Calculated properties

r²SCAN predicts that Ti10Ga3As3 (space group P-62m, No. 189) has a density of 5.92 g/cm³, an energy above competing phases of 2 meV/atom, a cohesive energy of 4.76 eV/atom and a states at Fermi level of 0.55 per eV per atom.
r²SCAN+rVV10 gives HfPd5 (space group C2/m, No. 12) an energy of formation of -0.58 eV/atom.
r²SCAN gives NdPt2B (space group P6222, No. 180) (remark: 4f moments left out) a net moment of 0.00 μB/atom.
r²SCAN+rVV10 predicts that HgBe2S3 (space group Fdd2, No. 43) has a net moment of 0.00 μB/atom.
r²SCAN predicts that MgV3O6 (space group C2/m, No. 12) has a shear modulus of 91 GPa and a Young's modulus of 236 GPa.
r²SCAN gives Ca5Au2 (space group C2/c, No. 15) a net moment of 0.00 μB/atom.
r²SCAN+rVV10 predicts that the half-Heusler MgNiSb(110) surface (spin-unpolarized) has a work function of 4.31 eV.
r²SCAN predicts that TbCoGa4Ge (space group P4/mmm, No. 123) (remark: 4f moments left out) has a net moment of 0.00 μB/atom.
r²SCAN+rVV10 predicts that Mg3Al2Se6 (space group R3, No. 146) has a density of 3.48 g/cm³, an energy above competing phases of 49 meV/atom and a cohesive energy of 3.87 eV/atom.
r²SCAN predicts that the (111) surface of TaSn2 (space group Fddd) has a surface energy of 1.22 J/m2.
r²SCAN+rVV10 gives the Ga3BN4(010) surface (space group Cm, No. 8) (remark: the crystal distorts in a learned potential) a semilocal electron affinity of 2.76 eV and a semilocal ionisation energy of 5.52 eV.
revTPSS gives Ta5Ga2Si (space group I4/mcm, No. 140) a density of 13.83 g/cm³ and a states at Fermi level of 0.42 per eV per atom.
an optimally tuned hybrid (PBE-based) predicts that TlSnPS4 (space group Pna21, No. 33) has a tuned share of exact exchange at short range of 26.4 % and a spread of the Wannier function that it's tuned on of 5.19 Å².
r²SCAN gives Na5Ag3S4 (space group Pccm, No. 49) a density of 3.50 g/cm³, an energy above competing phases of 27 meV/atom and a cohesive energy of 3.01 eV/atom.
r²SCAN predicts that the Sm3Hg5In(10-10) surface (space group P63/mcm, No. 193) (remark: on (10−10), next to Sm, at a higher saddle than the lowest, with the bond at 0.81 Å) has a transition-state energy for splitting H2 in r2SCAN of 0.09 eV.
r²SCAN+rVV10 predicts that PtIn7As8S32 (space group C2, No. 5) has an energy of formation of -0.26 eV/atom.